Calculated properties

r2SCAN gives GaSrSbO (P6_3mc, #186) an elastic constant (C11) of 114 GPa, an elastic constant (C12) of 41.4 GPa, an elastic constant (C13) of 23.9 GPa, an elastic constant (C33) of 78.7 GPa and an elastic constant (C44) of 25.8 GPa.
r2SCAN+rVV10 and r2SCAN gives K2Se3 (Cmc21) an elastic constant (C44) of 10.9 GPa, an elastic constant (C55) of 15.2 GPa and an elastic constant (C66) of 11.8 GPa.
r2SCAN+rVV10 and r2SCAN predicts that W2Se3S (P-6m2, #187) has an elastic constant (C11) of 217 GPa, an elastic constant (C12) of 46.1 GPa, an elastic constant (C13) of 10.8 GPa, an elastic constant (C33) of 48.7 GPa and an elastic constant (C44) of 16.2 GPa.
r2SCAN predicts that Y4O4S3 (Amm2) has an elastic constant (C44) of 49.2 GPa, an elastic constant (C55) of 22.4 GPa and an elastic constant (C66) of 66.9 GPa.
r2SCAN gives NaSi2O4(OH)·H2O (Fdd2, #43) an elastic constant (C11) of 61.5 GPa, an elastic constant (C12) of 51.8 GPa, an elastic constant (C13) of 19.4 GPa, an elastic constant (C22) of 118 GPa, an elastic constant (C23) of 30.4 GPa and an elastic constant (C33) of 80.4 GPa.
r2SCAN+rVV10 and r2SCAN predicts that ZrGeTeSe3 (Cmc2_1, #36) has an elastic constant (C44) of 22.4 GPa, an elastic constant (C55) of 25.6 GPa and an elastic constant (C66) of 12.2 GPa.
r2SCAN+rVV10 and r2SCAN gives Zn2TeSe (Cm, #8) an elastic constant (C46) of 7.8 GPa.
r2SCAN+U and HSE06 predicts that TaFeMn2O6 (R3, #146) has an elastic constant (C15) of 0.2 GPa.
r2SCAN gives BaLaGa3O7 (Cmm2) an elastic constant (C44) of 30.2 GPa, an elastic constant (C55) of 45.9 GPa and an elastic constant (C66) of 44.1 GPa.
r2SCAN+rVV10 and r2SCAN gives KAl2(PO4)2(OH)·4H2O (Pba2, #32) an elastic constant (C11) of 116 GPa, an elastic constant (C12) of 55.3 GPa, an elastic constant (C13) of 17.7 GPa, an elastic constant (C22) of 134 GPa, an elastic constant (C23) of 37.8 GPa and an elastic constant (C33) of 97.6 GPa.
r2SCAN+rVV10 and r2SCAN predicts that Sb2O6S (P2_12_12, #18) has an elastic constant (C44) of 9.3 GPa, an elastic constant (C55) of 16.1 GPa and an elastic constant (C66) of 31.4 GPa.
r2SCAN predicts that Y2P4O13 (C222_1, #20) has an elastic constant (C44) of 29.6 GPa, an elastic constant (C55) of 42.7 GPa and an elastic constant (C66) of 17.2 GPa.
r2SCAN+rVV10 and HSE06 gives MnSr2As2 (Cmc2_1, #36) an elastic constant (C44) of 25.6 GPa, an elastic constant (C55) of 36.8 GPa and an elastic constant (C66) of 34.6 GPa.
r2SCAN gives SbB3O6 (C2) an elastic constant (C44) of 21.3 GPa, an elastic constant (C55) of 84.5 GPa, an elastic constant (C66) of 79.3 GPa, an elastic constant (C15) of -53.7 GPa, an elastic constant (C25) of 13.5 GPa and an elastic constant (C35) of -48.1 GPa.
r2SCAN predicts that Sr-åkermanite (strontium magnesium disilicate) (P-42_1m, #113) has an elastic constant (C11) of 162 GPa, an elastic constant (C12) of 72.5 GPa, an elastic constant (C13) of 59.2 GPa, an elastic constant (C33) of 151 GPa, an elastic constant (C44) of 43.7 GPa and an elastic constant (C66) of 59.1 GPa.
r2SCAN predicts that AlGaZnSe4 (I-4, #82) has an elastic constant (C16) of 0.9 GPa.